We ran transition-state theory on optB88-vdW//r2SCAN+rVV10 on the reaction Ru(dmbd)(CO)3 → C9H9O3Ru* + H* (by C-H scission, with the H going to the surface's N; Ru(dmbd)(CO)3 = tricarbonyl(2,3-dimethylbutadiene)ruthenium) on distorted cubic TaN(100), bare (1.54 nm² cell, gas at 10 Pa) (remark: r2SCAN+rVV10 missed its lab check on sticking probabilities; a structure isn't fully relaxed; includes a rearrangement of the surface; its electronic state is in doubt; the adsorbed molecule has a nearly broken bond; the ideal slab's distortion is peculiar to this cell; with estimated vibrations) and found that its log10 of the rate constant of the reaction from the adsorbed state in s⁻¹ (250 °C) is -3.4.